Calculations on the N_O–In_Sn complex in rutile SnO2 (charge +3, spin 1/2, about C1 symmetry, nucleus: N with 2 O at 1.34 to 1.36 Å and 1 In at 2.29 Å, part of the defect and with the most spin) with DFT-HSE06 yield a net p spin on the atom (in its PAW sphere) of 0.438 electrons.
With DFT-HSE06, we obtain for the Zn_Al–C_Al complex in alpha-Al2O3 (charge +2, spin 1, about C1 symmetry, nucleus: O with 3 Al at 1.79 to 1.88 Å, 2.51 Å from the atom with the most spin) a net p spin on the atom (in its PAW sphere) of 0.061 electrons.
With DFT-HSE06, we obtain for the Mn_Zn defect in wurtzite ZnO (charge 0, spin 5/2, about C3v symmetry, nucleus: O with 3 Zn at 1.96 to 1.97 Å and 1 Mn at 2.04 Å, 2.04 Å from the atom with the most spin) a net p spin on the atom (in its PAW sphere) of 0.034 electrons.
Calculations on Sc on Mg's site next to interstitial H in MgO (Fm-3m) (charge +1, spin 1/2, about C3v symmetry, nucleus: O with 1 H at 1.74 Å and 6 Mg at 2.09 to 2.19 Å, 1.74 Å from the atom with the most spin) with DFT-HSE06 (remark: this charge is never the stable one) yield a net p spin on the atom (in its PAW sphere) of 0.137 electrons.
Calculations on the Cd_Si defect in alpha-quartz SiO2 (charge -1, spin 1/2, about C1 symmetry, nucleus: O with 1 Si at 1.66 Å and 1 Cd at 2.40 Å, with the most spin) with DFT-HSE06 yield a net p spin on the atom (in its PAW sphere) of 0.706 electrons.
Calculations on the Hg_Si defect in β-Si3N4 (P6_3/m, #176) (charge +1, spin 3/2, about C1 symmetry, nucleus: N with 2 Si at 1.71 Å and 1 Hg at 2.15 Å, 3.19 Å from the atom with the most spin) with DFT-HSE06 (remark: the ground state is unsure) yield a net p spin on the atom (in its PAW sphere) of 0.418 electrons.
Calculations on the Mg_Ga–In_Ga complex in beta-Ga2O3 (C2/m, #12) (charge 0, spin 1/2, on the Ga site with 6 O at a mean 2.00 Å and the Ga site with 6 O at a mean 2.00 Å, about C1 symmetry, nucleus: O with 2 Ga at 1.80 to 1.82 Å and 1 Mg at 1.97 Å, 2.87 Å from the atom with the most spin) with DFT-HSE06 yield a net p spin on the atom (in its PAW sphere) of 0.025 electrons.
Calculations on the Nb_Ga defect in wurtzite GaN (P6_3mc, #186) (charge 0, spin 1, about C3v symmetry, nucleus: N with 3 Ga at 1.93 Å and 1 Nb at 2.16 Å, 2.16 Å from the atom with the most spin) with DFT-HSE06 yield a net p spin on the atom (in its PAW sphere) of 0.004 electrons.
With DFT-HSE06, we obtain for the Sn_Hf–Si_Hf complex in monoclinic HfO2 (charge -1, spin 1/2, about C1 symmetry, nucleus: O with 3 Hf at 2.14 to 2.27 Å and 1 Sn at 2.33 Å, 2.33 Å from the atom with the most spin) (remark: this charge is never the stable one) a net p spin on the atom (in its PAW sphere) of 0.069 electrons.
Calculations on the Si_Hf–Al_Zr complex in ZrHfO4 (Pc, #7) (polar orthorhombic phase, Hf and Zr in alternate (001) planes, charge 0, spin 1/2, about C1 symmetry, nucleus: O with 2 Hf at 2.00 to 2.21 Å and 1 Zr at 2.14 Å, 2.87 Å from the atom with the most spin) with DFT-HSE06 (remark: a lower, rearranged state exists) yield a net p spin on the atom (in its PAW sphere) of 0.020 electrons.
With DFT-HSE06, we obtain for the Mn_Zr defect in monoclinic ZrO2 (charge -2, spin 5/2, about C1 symmetry, nucleus: O with 3 Zr at 2.10 to 2.19 Å and 1 Mn at 2.45 Å, 2.45 Å from the atom with the most spin) a net p spin on the atom (in its PAW sphere) of 0.015 electrons.
With DFT-HSE06, we obtain for the Ga_Ge–Ga_Ge complex in tetragonal GeO2 (charge 0, spin 1, about Cs symmetry, nucleus: O with 3 Ge at 1.89 to 1.90 Å, 2.61 Å from the atom with the most spin, mean of 2 alike) a net p spin on the atom (in its PAW sphere) of 0.026 electrons.
With DFT-HSE06, we obtain for the V_O–P_Si complex in ZrSiO4 (I4_1/amd, #141) (charge 0, spin 1/2, about Cs symmetry, nucleus: O with 1 Si at 1.63 Å and 2 Zr at 2.12 to 2.28 Å, 5.77 Å from the atom with the most spin) a net p spin on the atom (in its PAW sphere) of 0.002 electrons.
Calculations on Zr on Al's site next to a vacancy of N in wurtzite AlN (P63mc) (charge +1, spin 1/2, about Cs symmetry, nucleus: N with 4 Al at 1.90 to 1.96 Å and 1 Zr at 2.79 Å, 2.79 Å from the atom with the most spin) with DFT-HSE06 yield a net p spin on the atom (in its PAW sphere) of 0.026 electrons.
With DFT-HSE06, we obtain for the Zn_Ga–Hf_In complex in ZnGaInO4 (P2/m, #10) (Ga and Zn ordered in rows, charge +1, spin 1/2, on the In site with 6 O at a mean 2.19 Å, about Cs symmetry, nucleus: O with 3 Zn at 1.97 to 1.98 Å and 1 Ga at 1.99 Å, 2.65 Å from the atom with the most spin) a net p spin on the atom (in its PAW sphere) of 0.054 electrons.
Calculations on the Al_Y defect in cubic Y2O3 (Ia-3, #206) (charge +2, spin 1, on the Y site with 6 O at a mean 2.28 Å, about C2 symmetry, nucleus: O with 3 Y at 2.24 to 2.34 Å, with the most spin, mean of 2 alike) with DFT-HSE06 yield a net p spin on the atom (in its PAW sphere) of 0.654 electrons.
With DFT-HSE06, we obtain for the Mg_In–Ga_In complex in bixbyite In2O3 (Ia-3, #206) (charge 0, spin 1/2, on the In site with 6 O at a mean 2.18 Å and the In site with 6 O at a mean 2.19 Å, about C1 symmetry, nucleus: O with 1 Ga at 2.15 Å, 1 Mg at 2.15 Å and 1 In at 2.33 Å, with the most spin) (remark: a lower, rearranged state exists) a net p spin on the atom (in its PAW sphere) of 0.629 electrons.
Calculations on Si on La's site next to interstitial O in hexagonal La2O3 (P-3m1) (charge +2, spin 1/2, about Cs symmetry, nucleus: O with 1 O at 1.32 Å and 2 La at 2.59 Å, part of the defect and with the most spin) with DFT-HSE06 yield a net p spin on the atom (in its PAW sphere) of 0.474 electrons.